Simulation summary

According to DFT-r2SCAN, Cs2NaYH6 in Fm-3m has an electronic permittivity by r2SCAN of 3.24.

At the r²SCAN+rVV10 level, YCCl in C2/m shows a volume of 20 Å³ per atom.

At the vdW-DF3-opt2 level, Li4AgH3 in R-3m shows a density of 2.87 g/cm³, an energy above competing phases of 29 meV/atom and a states at Fermi level of 0.09 per eV per atom.

According to DFT-r2SCAN, Yb2Ag7 in Cmcm has an energy of formation of -0.2 eV per atom.

At the DFT-r2SCAN level, BaSn4Te5 in I4/m shows a volume of 35 Å³ per atom.

According to DFT-r2SCAN, Sn4AsSe3 in R-3m has a net moment of 0.0 μB per atom.

According to DFT-r2SCAN, HgZn(SeCN)4 in I-4 has an energy of formation of 0.2 eV per atom.

At the DFT-PBE level, Zr4CN2S2 in R-3m shows a volume of 15 Å³ per atom.

According to r²SCAN+rVV10, LuScSb in P4/nmm (remark: the magnetic order is undecided) has a net moment of 0.1 μB per atom.

According to DFT-r2SCAN, ScNb4GaSi3 in P-1 has a density of 6.38 g/cm³, an energy above competing phases of 21 meV/atom, a cohesive energy of 5.91 eV/atom and a states at Fermi level of 0.20 per eV per atom.

According to DFT-HSE06, Cs2TlAsTe in C2/m has a theoretical least direct gap of 1.61 eV.

According to DFT-r2SCAN, LiBaLuF6 in P312 has a net moment of 0.0 μB per atom.

At the DFT-r2SCAN level, ZrB12 in Fm-3m (wavelength: 633, thickness: 10) shows a least plasma energy over polarisations of 6.63 eV, a width of the clear window above the lowest plasmon of 0.00 eV, a reflectance at 633 nm of 27 %, a plasmonic quality −ε1/ε2 at 633 nm of 0.09, a lightness L* of 56 and a redness a* of 2.

At the DFT-r2SCAN level, LiCu2Ge in Fm-3m shows an energy of formation of -0.2 eV per atom.

According to Boltzmann equation in PET-OMAD (on a structure that the potential relaxed and DFT didn't), SrSc2ZrS6 in P-31m (temperature: 300) has a free path beyond which half of the heat is carried at 300 K by the Boltzmann equation in a learned potential of 23.4 nm.

At the rev-vdW-DF2 level, Bi4SnTe7 in P-3m1 shows a depth of the polar well of 0.0 meV per atom and a barrier to reversing the polarisation of 0.0 meV per atom.